DFT results

formula & space group & method & mean force constant of Ag by PBEsol [N/m] \\
\hline
Bi$_2$AgKS$_4$ & Cmc2$_1$ & PBEsol, harmonic & 60 \\